{"compound": "C1 Ge1 Pb1 Sn1", "space_group": "P3m1", "system": "(11-20) surface plane, 8.1 Å film", "method": "r2SCAN meta-GGA", "remark": "doubtful: it includes the strain energy of another functional's geometry", "surface formation energy [J/m2]": 0.52}
{"compound": "TiPdSi2", "space_group": "P21/m", "system": "(010) surface, 5.3 Å film", "method": "GGA-PBEsol", "surface formation energy [J/m2]": 1.58}
{"compound": "ordered TiSi0.5Ge1.5", "space_group": "P2/c", "system": "(001) surface plane, 6.5 Å film", "method": "GGA-PBEsol", "surface formation energy [J/m2]": 1.81}
{"compound": "ordered Ge0.5Si0.5O2", "space_group": "Pmn21", "system": "(100) surface plane, 7.0 Å film", "method": "GGA-PBEsol", "surface formation energy [J/m2]": 2.53}
{"compound": "AuCd-type MoPt", "system": "(100) surface plane, 6.7 Å film", "method": "GGA-PBE", "surface formation energy [J/m2]": 2.33}
{"compound": "MgZnO2", "space_group": "P3m1", "system": "(11-20) surface, 9.9 Å film", "method": "PET-OMat-S (machine-learned potential)", "surface formation energy [J/m2]": 1.13}
{"compound": "Ag1 Cs2 Cu1 O2", "space_group": "C2/m", "system": "(010) surface plane, 8.9 Å film", "method": "GGA-PBE", "surface formation energy [J/m2]": 0.20}
{"compound": "ordered Hg0.5Cd0.5Se", "space_group": "P3m1", "system": "(11-20) surface plane, 8.8 Å film", "method": "PBE+D4", "remark": "doubtful: it includes the strain energy of another functional's geometry", "surface formation energy [J/m2]": 0.32}